FePd3Cu in Cmcm, No. 63, (001) surface plane, 3.9 Å thick film by HSE06 hybrid DFT -> E_vac − EF 4.7 eV
Ag5In2Sn2 in P-1, No. 2, (010) surface plane, 20.3 Å thick film by HISS -> E_vac − EF 4.1 eV
Ni7Zn3 in C2/m, No. 12, (010) surface plane, 7.2 Å thick film by DFT (PBEsol) -> E_vac − EF 4.9 eV
SrCaAg in I4mm, No. 107, (110) surface plane, 10.7 Å thick film by N12-SX -> E_vac − EF 2.5 eV
Mg4PdBi, (001)-oriented slab, ≈10-Å-thick layer with the outermost Mg substituted by Zn, indices in the ordered crystal's lattice basis by DFT (PBEsol) -> E_vac − EF 3.9 eV
Sc3Ru2Cu in P4/mmm, (110) surface, 9.1 Å film by r2SCAN meta-GGA -> E_vac − EF 4.0 eV
Mg2Ga in P-62m, (10-10) surface, 4.7 Å film by DFT (PBEsol) -> E_vac − EF 4.0 eV
TiZn6 in R-3m, No. 166, (0001) surface plane, 6.9 Å thick film by DFT (PBEsol) -> E_vac − EF 4.1 eV